Calculated properties

compound  space group  case  functional  remark  result  measured
ZnSe  -  thin film exposing the (110) face, thickness t ≈ 10 Å  revPBE  -  CBM depth below vacuum 3.72 eV  -
ordered SnS0.5Se0.5  Pmn21, #31  (100)-oriented surface, 6.2 Å thick film  DFT-PBEsol  -  VBM depth below vacuum 5.16 eV  -
RhCuAl4  I422, #97  (100)-oriented surface, 9.0 Å thick film  revPBE  -  DOS within ~0.2 eV of E_F 0.383 states/eV per atom  -
SrTiTe3  P63/mmc, #194  -  revPBE  -  DOS within ~0.4 eV of E_F 0.490 states/eV per atom  -
ordered Sc0.6In0.4N  C2/m, #12  V_N[0] (next to 4 In and 2 Sc), 30-atom cell, chemical potentials of the pure elements  SCAN  doubtful: it includes the strain energy of another functional's geometry  formation energy 2.56 eV  -
ordered Sc0.5In0.5N  P4/mmm, #123  (110)-oriented surface, 11.5 Å thick film  DFT (LDA)  -  surface energy γ 1.23 J/m²  -
r-BN  R3m, #160  two-dimensional structure, number of layers: 3  DFT-PBEsol  doubtful  CBM depth below vacuum 1.53 eV  BN (cubic, F-43m): electron affinity = -0.3 eV
GeAsSe  -  V_Ge[0] (site 2 of 2) in a sheet, simulation box of 24 atoms  PBE+D3(BJ)  -  CBM depth below vacuum 4.37 eV  -
Al3AsP2O12  C2  -  MACE-MPA-0 (machine-learned potential)  -  E_form -2.60 eV per atom  -
Zr3PtS8  R-3m, #166  O_i[0], 24-atom cell, chemical potentials of the pure elements  DFT-PBEsol  doubtful: it includes the strain energy of another functional's geometry  formation energy 2.27 eV  -
In4NPAs2  Cm, #8  -  DFT-r2SCAN  doubtful: it includes the strain energy of another functional's geometry  E_form -0.20 eV per atom  -
B20 MnSi  -  (001)-oriented surface, 8.9 Å thick film  DFT-PBE  doubtful: it includes the strain energy of another functional's geometry  surface energy γ 2.07 J/m²  -
ordered Ta0.5Nb0.5C  P-6m2, #187  Bi_Ta, substituted fraction x = 1/8  PW91  doubtful: it includes the strain energy of another functional's geometry  ΔE_sub 6.18 eV  -
Ge3Si2C  P3m1, #156  Al_Si (next to 4 Ge), substituted fraction x = 1/8  GFN1-xTB (tight binding)  -  DOS within ~0.4 eV of E_F 0.171 states/eV per atom  -
Y2Ge2Te5  P-3m1, #164  Al_Ge, substituted fraction x = 1/8  DFT (LDA)  doubtful: it includes the strain energy of another functional's geometry  ΔE_sub -0.17 eV  -
ordered Si0.5Ge0.25Sn0.25  R3m, #160  Si_i[0], simulation box of 28 atoms  DFT-PBEsol  -  DOS within ~0.4 eV of E_F 0.140 states/eV per atom  -